PBEsol on HSE06 geometries predicts that a pair made of aluminum at a substitutional site and the cobalt interstitial in elemental silicon (charge 0, spin 1, about C3v symmetry, nucleus: Si with 4 Si at 2.35 to 2.36 Å, 4.58 Å from the atom with the most spin, mean of 3 alike) has a net spin on the atom (in its Voronoi cell) of 0.009 electrons.
harmonic transition-state theory on rev-vdW-DF2 predicts that CH2NH2(a) → CH2(a) + NH2(a), IrAl(110), Al/Ir termination (remark: this method missed its lab check on barriers) has a log10 of the forward rate constant in s⁻¹ (200 °C) of 2.0, a log10 of the forward rate constant in s⁻¹ (300 °C) of 4.0, a log10 of the forward rate constant in s⁻¹ (400 °C) of 5.4 and a log10 of the backward rate constant in s⁻¹ (300 °C, per site at unit coverages) of 4.4.
scalar-relativistic r²SCAN gives the B + Co system (two neutral atoms in free space) (lowest electronic state found, interaction energy divided by the bare nuclear Coulomb repulsion) (remark: not checked against measurements; r2SCAN's free Co atom has a configuration that isn't the lowest in CCSD(T)) a screening function (0.6 Å apart) of 0.0490, a screening function (0.7 Å apart) of 0.0307, a screening function (0.8 Å apart) of 0.0189, a screening function (0.9 Å apart) of 0.0114, a screening function (1 Å apart) of 0.00658 and a screening function (1.1 Å apart) of 0.00339.
rev-vdW-DF2 gives an ordered monolayer of the carboxylic acid C19H38O2 (R-COOH → RCOO* + ½ H2, R = octadecyl) on bare Cu(100) (5.26 molecules per nm², 2 per cell) (remark: this kind of calculation missed its lab check; such tilts were far too large) a mean tilt of the tails from the surface normal of 29 degrees.
r²SCAN+rVV10 predicts that a substrate-free GeO2 film (tetragonal rutile, P42/mnm) with (101) orientation and 2 layers of cations (clean surface) (remark: not checked against measurements; the film left that phase as it relaxed, and what it became depends on the search) has an excess stress per face along the cell's 4.40 Å edge (positive if tensile) of -2.20 N/m, an excess stress per face perpendicular to the cell's 4.40 Å edge (positive if tensile) of -7.67 N/m and a magnitude of the shear excess stress per face along the cell's 4.40 Å edge of 0.00 N/m.
RPBE//r²SCAN+rVV10 predicts that the etch step (*N)3Si(NH2) + HF(g) + H2O(g) → (*N)2SiF(NH2) + *NH + H2O(g) (HF breaking the Si-N back bond, with H2O as the proton's relay) on amorphous Si3N4 slab bearing 4.3 NH2 and 4.3 NH per square nanometer of surface (Si site with initial Si-N bond lengths of 1.73, 1.73, 1.79 and 1.79 Å, cleavage of the 1.79 Å bond, 1.16 nm² surface cell) (remark: not checked against measurements; its edge-sharing tetrahedra may be unusually reactive; one patch of a glass that a learned potential made; one site of one small amorphous model; the surface is metastable, as it has a lower form) has a reaction energy (from the separated reactants to the separated products) of 0.12 eV and a reaction energy (from the separated reactants to the adsorbed products, before desorption) of 0.00 eV.
ωB97M(2)//PBE0-D3(BJ) predicts that the gas-phase reaction Cu(NEt2) → Cu(NHEt) + C2H4 (remark: not checked against measurements) has a reaction enthalpy at 298 K of 84.3 kJ/mol.
CCSD(T)//ωB97X-D3(BJ) predicts that the gas-phase dissociative electron attachment e⁻ + HfF3(NH2) → HfF2(NH2) + F⁻ (remark: not checked against measurements) has a thermochemical threshold energy at 0 K of 3.58 eV.
r²SCAN+rVV10 predicts that the band of the symmetric C-H stretch of CH3 bonded to N (2 modes per cell) at the reacting site after the step O-H* + SiMe2(NMe2)2 → O-SiMe2(NMe2)* + HNMe2 on SiO2(101) (α-cristobalite, 4.9 single silanols/nm²) (simulation cell of 1.6 nm²) (remark: the product may have lower forms) has a mean length of the stretching bonds of 1.098 Å and a Cartesian force constant between the bond's two atoms (along the bond) of 28.5 eV/Å².
transition-state theory with Eckart tunneling on PW6B95-D3(BJ)//ωB97X-D3(BJ) gives the gas-phase oxygen transfer MoO2Cl2 + CO → MoOCl2 + CO2 (remark: the same calculation in ωB97M-V missed its lab check on rates; needs a change of spin, so may be far slower) a log10 of the rate constant in cm³ molecule⁻¹ s⁻¹ (100 °C, singlet path, high-pressure limit) of -30.1, a log10 of the rate constant in cm³ molecule⁻¹ s⁻¹ (200 °C, singlet path, high-pressure limit) of -26.6, a log10 of the rate constant in cm³ molecule⁻¹ s⁻¹ (300 °C, singlet path, high-pressure limit) of -24.3 and a log10 of the rate constant in cm³ molecule⁻¹ s⁻¹ (400 °C, singlet path, high-pressure limit) of -22.7.
DFT-PBEsol predicts that diffusion of the Au_Ta-V_Ta complex in bcc elemental tantalum (path: the lowest for long-range travel) has a migration barrier of 1.29 eV.
DFT-PBEsol predicts that wurtzite GaN with As on 8.33% of the anion sites (stress-free, Ga48N44As4 cell, lowest unconstrained path found for polarization reversal in 48 formula units) (remark: not checked against measurements) has a switching barrier of 112.6 meV per formula unit.
DFT-r2SCAN gives an H atom (neighbours In at 1.91 Å (which has 4 O), In at 1.93 Å (5 O); nearest O at 2.64 and 2.80 Å) at an O vacancy holding one H (charge 0; as H on metal; the missing O was bonded to 3 In and 1 Ga; nearest metals Ga at 1.8 Å, In at 2.4 Å, In at 2.5 Å, In at 2.6 Å and Ga at 3.4 Å) in amorphous In-Ga-Zn oxide (In:Ga:Zn = 2:1:2) (remark: not checked against measurements; a learned potential made the glass; it may ionize in a larger cell; this form is never the stable one in HSE06) an isotropic ¹H hyperfine coupling of 95 MHz, a principal ¹H hyperfine value (smallest in size) of 90.0 MHz, a principal ¹H hyperfine value (middle in size) of 91.0 MHz and a principal ¹H hyperfine value (largest in size) of 104 MHz.
ωB97M-V//ωB97X-D3(BJ) predicts that the gas-phase dissociation SeH(vinyl)⁻ → SeH⁻ + C2H3 (remark: not checked against measurements; the ion is at best metastable) has a dissociation energy at 0 K of 0.19 eV.
transition-state theory on PBE0-D3(BJ) predicts that the gas-phase reaction RuF3 + H2 → RuHF2 + HF (remark: not checked against measurements; oxidative addition wasn't searched) has a log10 of the rate per molecule in s⁻¹ under 100 Pa of the co-reactant (200 °C) of 0.3, a log10 of the rate per molecule in s⁻¹ under 100 Pa of the co-reactant (300 °C) of 1.0 and a log10 of the rate per molecule in s⁻¹ under 100 Pa of the co-reactant (400 °C) of 1.4.
DFT-r2SCAN gives oxygen at a substitutional site in germanium (at the measured lattice, charge -2, Cs symmetry, local vibrational mode: the highest of 2, an asymmetric Ge-O-Ge stretch) a harmonic wavenumber of 684 cm-1, a harmonic wavenumber (64-site cell, one k-point) of 672 cm-1 and a harmonic wavenumber (¹⁸O in place of ¹⁶O at the defect's O) of 648 cm-1.